First-principles data

| crystal | space group | case | theory | calculated min. direct gap [eV] |
|---|---|---|---|---|
| Na6O2ClBr | Cmmm | - | HSE | 3.409 |
| LiF2H | R-3m | +1.5% biaxial strain in the (11-20) plane | HSEsol | 10.41 |